Simulation summary

[r2SCAN meta-GGA] tetragonal Ga4Cu3NiY2 (P-4m2): phonon energy below which half of the resistivity at 77 K lies = 11 meV
[r2SCAN meta-GGA] orthorhombic PdMgCa (Pnma): phonon energy below which half of the resistivity at 77 K lies = 10 meV
[r2SCAN meta-GGA] orthorhombic Zr4SiN2 (Cmcm): phonon energy below which half of the resistivity at 77 K lies = 17 meV
[PBEsol + spin-orbit coupling] YPtAs (P63/mmc): phonon energy below which half of the resistivity at 77 K lies = 5.5 meV
[r2SCAN meta-GGA] Heusler AlHfCu2 (Fm-3m): phonon energy below which half of the resistivity at 77 K lies = 8.1 meV
[r2SCAN meta-GGA] tetragonal AgPrSb2 (P4/nmm): phonon energy below which half of the resistivity at 77 K lies = 11 meV
[r2SCAN meta-GGA] BaZn2Si2 (I4/mmm): phonon energy below which half of the resistivity at 77 K lies = 12 meV
[r2SCAN meta-GGA] orthorhombic Ru5Si3 (Pbam): phonon energy below which half of the resistivity at 77 K lies = 12 meV
[PBEsol + spin-orbit coupling] tetragonal TaZrN (P4/nmm): phonon energy below which half of the resistivity at 77 K lies = 18 meV
[PBEsol + spin-orbit coupling] TaW (Imma): phonon energy below which half of the resistivity at 77 K lies = 17 meV
[DFT (PBEsol)] tetragonal Pd4Nb5As4 (I4/m): phonon energy below which half of the resistivity at 77 K lies = 12 meV
[PBEsol + spin-orbit coupling] C15b SnCu4Mg: phonon energy below which half of the resistivity at 77 K lies = 11 meV
[r2SCAN meta-GGA] orthorhombic AuMg2Ca (Cmcm): phonon energy below which half of the resistivity at 77 K lies = 8.6 meV
[r2SCAN meta-GGA] tetragonal RuLaSi3 (I4mm): phonon energy below which half of the resistivity at 77 K lies = 17 meV
[r2SCAN meta-GGA] Ti4CN3 (Pm-3m): phonon energy below which half of the resistivity at 77 K lies = 23 meV
[r2SCAN meta-GGA] rhombohedral YCaS2 (R-3m): phonon energy below which half of the resistivity at 77 K lies = 14 meV
[r2SCAN meta-GGA] orthorhombic Sn2Al2Sr3 (Immm): phonon energy below which half of the resistivity at 77 K lies = 12 meV
[r2SCAN meta-GGA] NiRh4Zn5 (P4/mmm): phonon energy below which half of the resistivity at 77 K lies = 13 meV
[r2SCAN meta-GGA] orthorhombic Ga5Pd2Sr (Immm): phonon energy below which half of the resistivity at 77 K lies = 7.7 meV
[PBEsol + spin-orbit coupling] SnP3 (R-3m): phonon energy below which half of the resistivity at 77 K lies = 13 meV
[r2SCAN meta-GGA] orthorhombic Sc4AsTe3 (Cmmm): phonon energy below which half of the resistivity at 77 K lies = 12 meV
[r2SCAN meta-GGA] B2 CdLu: phonon energy below which half of the resistivity at 77 K lies = 10 meV
[r2SCAN meta-GGA] tetragonal AuSmSb2 (P4/nmm): phonon energy below which half of the resistivity at 77 K lies = 11 meV
[r2SCAN meta-GGA] hexagonal Sn2Pd4YLa (P-6m2): phonon energy below which half of the resistivity at 77 K lies = 9.4 meV